Calculated properties

- layered CoLiO2 (R-3m), neutral vacant lithium site, 28-atom simulation cell, with respect to the elemental phases: PBE ΔE_f 2.8 eV
- NiRu(100) surface (C2/m), 12.5 Å thick film: PBEsol density of states within about 0.2 eV of the Fermi energy 1.293 states/eV per atom
- NbTaSc2N4O2 (Amm2): MACE-MPA-0+D3(BJ) (machine-learned potential) ΔH_f -1.9 eV per atom
- Ru3Re (P63/mmc), molybdenum-on-rhenium substitution, substitution level 1/6: rev-vdW-DF2 density of states within about 0.4 eV of the Fermi energy 0.757 states/eV per atom
- Si6As5P, two-dimensional structure: PBE+D3(BJ) (remark: doubtful) electron affinity (EA) 3.8 eV
- Al4GeO8 (C2/m), zinc-on-aluminum substitution (4-fold site), with 12.5% zinc: PBE cell spin magnetic moment 1 μ_B, maximum site-projected spin moment 0.192 μ_B
- TiHfO4(100) surface (C2/m), 10.0 Å thick film: PW91 (remark: doubtful: it includes the strain energy of another functional's geometry) specific surface energy 1.1 J m-2
- SnGeS2 (Pmc21): PBE0@PBE calculated electronic band gap 1.9 eV